Simulation summary

According to r2SCAN, the C_O-Y_Al associate in sapphire (alumina) (charge +3, C1 symmetry, atom: the defect's C, with 2 O, 2 Al and 1 Y as neighbours) has an Einstein frequency along the stiffest axis (all other atoms fixed) of 962 cm⁻¹, an Einstein-oscillator wavenumber ν̃_E for one atom vibrating along its second-stiffest axis in an otherwise rigid lattice of 790 cm⁻¹ and a ν̃_E (softest axis, all other atoms fixed) of 530 cm⁻¹. According to r2SCAN, Ge on Ga's site next to P on N's site in wurtzite GaN [P63mc] (charge +1, Cs symmetry, atom: the defect's P, with 1 Ge and 3 Ga as neighbours) has an Einstein frequency along the stiffest axis (all other atoms fixed) of 457 cm⁻¹, an Einstein-oscillator wavenumber ν̃_E for one atom vibrating along its second-stiffest axis in an otherwise rigid lattice of 437 cm⁻¹ and a ν̃_E (softest axis, all other atoms fixed) of 429 cm⁻¹. According to r2SCAN, Au on Si's site next to interstitial Li in diamond cubic Si [Fd-3m] (charge -1, Cs but nearly C3v symmetry, atom: the defect's Li, with 1 Au and 9 Si as neighbours) has an Einstein frequency along the stiffest axis (all other atoms fixed) of 455 cm⁻¹, an Einstein-oscillator wavenumber ν̃_E for one atom vibrating along its second-stiffest axis in an otherwise rigid lattice of 387 cm⁻¹, a ν̃_E (softest axis, all other atoms fixed) of 383 cm⁻¹ and a highest single-atom vibrational wavenumber in a 64-site cell with one k-point and all other atoms frozen of 457 cm⁻¹. At the r2SCAN level, O on C's site next to interstitial F in 4H-SiC [P63mc] (4H polytype, charge 0, Cs symmetry, atom: the defect's O, with 2 Si as neighbours) (remark: may depend on the cell's size and k-points) shows an Einstein frequency along the stiffest axis (all other atoms fixed) of 940 cm⁻¹, an Einstein-oscillator wavenumber ν̃_E for one atom vibrating along its second-stiffest axis in an otherwise rigid lattice of 560 cm⁻¹ and a ν̃_E (softest axis, all other atoms fixed) of 313 cm⁻¹. According to r2SCAN, the P_Si defect in zircon-type ZrSiO₄ (charge +1, D2d symmetry, atom: the defect's P, with 4 O as neighbours) has an Einstein frequency along the stiffest axis (all other atoms fixed) of 805 cm⁻¹, an Einstein-oscillator wavenumber ν̃_E for one atom vibrating along its second-stiffest axis in an otherwise rigid lattice of 705 cm⁻¹ and a ν̃_E (softest axis, all other atoms fixed) of 704 cm⁻¹. At the PBEsol at r2SCAN's lattice level, the Be_Ga-Ca_Ga associate in monoclinic gallium oxide (charge -1, at a 4-fold site of Ga and a 6-fold site of Ga, C1 symmetry, atom: the defect's Be, with 4 O as neighbours) shows an Einstein frequency along the stiffest axis (all other atoms fixed) of 621 cm⁻¹. At the r2SCAN level, the N_S-Hᵢ associate in tungstenite (tungsten disulfide) [P6₃/mmc, #194] (2H polytype, at the measured lattice, charge 0, C3v symmetry, atom: the defect's N, with 1 H and 3 W as neighbours) shows an Einstein frequency along the stiffest axis (all other atoms fixed) of 1083 cm⁻¹, an Einstein-oscillator wavenumber ν̃_E for one atom vibrating along its second-stiffest axis in an otherwise rigid lattice of 592 cm⁻¹ and a ν̃_E (softest axis, all other atoms fixed) of 589 cm⁻¹. According to r2SCAN, the C_P-Se_P associate in cubic indium phosphide [F4̄3m, #216] (charge 0, Cs symmetry, atom: the defect's C, with 4 In as neighbours) has an Einstein frequency along the stiffest axis (all other atoms fixed) of 536 cm⁻¹, an Einstein-oscillator wavenumber ν̃_E for one atom vibrating along its second-stiffest axis in an otherwise rigid lattice of 519 cm⁻¹ and a ν̃_E (softest axis, all other atoms fixed) of 499 cm⁻¹. At the r2SCAN level, the Y_La-Hᵢ associate in hexagonal lanthanum oxide [P3̄m1, #164] (charge -1, Cs symmetry, atom: the defect's H, with 6 O and 6 La as neighbours) shows an Einstein frequency along the stiffest axis (all other atoms fixed) of 986 cm⁻¹, an Einstein-oscillator wavenumber ν̃_E for one atom vibrating along its second-stiffest axis in an otherwise rigid lattice of 943 cm⁻¹ and a ν̃_E (softest axis, all other atoms fixed) of 703 cm⁻¹.